Computed values

We ran r²SCAN on Ag2SiS3 (P21/c, monoclinic) and found that its calculated band gap is 1.84 eV.

We ran MACE-MPA-0 (machine-learned potential) on a (100)-oriented surface of thallium iron sulfide (TlFeS2) (C2/m, monoclinic) (15.1 Å thick film) (remark: not the ground state) and found that its surface energy is 0.10 J/m².

When a (11-20)-oriented surface of YZnAsO (R-3m, rhombohedral) (5.9 Å thick film) is calculated with HISS, the ionization potential is 4.71 eV.

When aluminum incorporated on the zinc sublattice (AlZn) in Nb-Cu-Zn compound Nb2CuZn3 (P63/mmc, hexagonal) (1 in every 18 substituted) is calculated with PBEsol, the substitution energy is -0.74 eV.

We ran HSE12s on a (10-10)-oriented surface of Y-Pt-Pd-In compound Y3PtPd2In3 (P-62m, hexagonal) (6.6 Å thick film) (remark: doubtful: it includes the strain energy of another functional's geometry) and found that its surface energy is 1.32 J/m².

We ran HSE06 on a neutral vacancy on the yttrium sublattice (VY) (next to 2 Cu and 5 Pd) in Y-Pd-Cu compound Y4Pd3Cu (Pmm2, orthorhombic) (simulation box of 32 atoms) and found that its density of states within about 0.4 eV of the Fermi level is 0.569 states/eV per atom.

When a two-dimensional structure of CoC4N2H8O4 (C2/m, monoclinic) (N = 2 layers) is calculated with r2SCAN+D3(BJ), the electron affinity is 3.54 eV.

We ran PBEsol on barium strontium vanadium oxide (Ba3SrV2O8) (Amm2, orthorhombic) and found that its net moment is 0.11 μB per atom.

When the (0001) surface of Mg2In7 (P-31m) (21.9 Å film) is calculated with r2SCAN+SOC (remark: doubtful: the k-mesh, or the interpolation on it, may be too coarse), the work function is 4.10 eV.

When S substituting for Cl in Li2ClBr (I-42d) (1 in 8) is calculated with PBEsol, the net spin moment of the cell is 1 μB and the largest spin moment on one atom is 0.404 μB.

We ran r²SCAN on beryllium incorporated on the aluminum sublattice (BeAl) in Al4PAsSb2 (I-4, tetragonal) (1 in every 16 substituted) and found that its calculated widest gap near the Fermi level is 1.390 eV and its calculated gap between filled and empty levels is 0.000 eV.

We ran PBEsol on a (101)-oriented surface of Ba-Ca-Zn compound Ba4CaZn (P4/mmm, tetragonal) (8.0 Å thick film) and found that its surface energy is 0.48 J/m².

When ScIn4N5 (Cm) is calculated with PBEsol, the transverse speed of sound in a polycrystal is 2.784 km/s and the elastic Debye temperature is 375.7 K.

We ran PBEsol on the Mg-Rh-In compound Mg2Rh3In (P4/mmm, tetragonal) (remark: without LO-TO splitting) and found that its top optical phonon is 323 cm⁻¹.

We ran rSCAN on a neutral vacancy on the magnesium sublattice (VMg) (next to 1 Ca, 10 Mg and 1 Zr) in Ca-Mg-Zr compound CaMg14Zr (P-6m2, hexagonal) (pure-element reservoirs, 32-atom supercell) (remark: doubtful: it includes the strain energy of another functional's geometry) and found that its defect formation energy is 0.56 eV.

When a neutral F interstitial in RbPb2Br5 (I4/mcm) (32-atom cell, from the pure elements) is calculated with PBEsol+D3(BJ) (remark: doubtful: it includes the strain energy of another functional's geometry), the defect formation energy is -1.00 eV.

We ran PET-OMAD-S (machine-learned potential) on a (110)-oriented surface of Ti-Mo compound TiMo3 (Fm-3m, cubic) (8.8 Å thick film) and found that its surface energy is 2.74 J/m².

When a neutral Ir vacancy in SrCaIr2Si2 (P4mm) (24-atom cell, from the pure elements) is calculated with HSE06 (remark: doubtful: it includes the strain energy of another functional's geometry), the defect formation energy is 2.73 eV.

We ran MACE-MPA-0 (machine-learned potential) on PdNi5Te3Se5 (Cm, monoclinic) and found that its energy of formation is -0.29 eV per atom.

When the Sc-Nb-Co compound ScNbCo2 (P4/mmm, tetragonal) is calculated with LDA (remark: doubtful: it includes the strain energy of another functional's geometry), the energy of formation is -0.24 eV per atom.

When the Ru-Co-Ag-Al compound Ru3CoAgAl5 (Cm, monoclinic) is calculated with PBEsol, the density of states within about 0.4 eV of the Fermi level is 0.531 states/eV per atom, the spin polarisation near the Fermi level is -31.89 % and the largest spin moment on one atom is 1.775 μB.

When arsenic incorporated on the tin sublattice (AsSn) in stannite Cu2HgSnTe4 (1 in every 4 substituted) is calculated with r²SCAN, the calculated gap between filled and empty levels is 0.000 eV.

When the Ta-Rh compound TaRh2 (Cmmm, orthorhombic) is calculated with PBEsol, the energy of formation is -0.61 eV per atom.

When Sc4Te5Se (C2, monoclinic) is calculated with OFR2 (remark: doubtful), the mean electron mass is 0.90 electron masses.